{"formula": "Ti₄InMgC₂", "sg": "P6̄m2, hexagonal", "xc": "DFT-LDA", "remark": "doubtful: it includes the strain energy of another functional's geometry", "formation energy [eV/atom]": -0.63}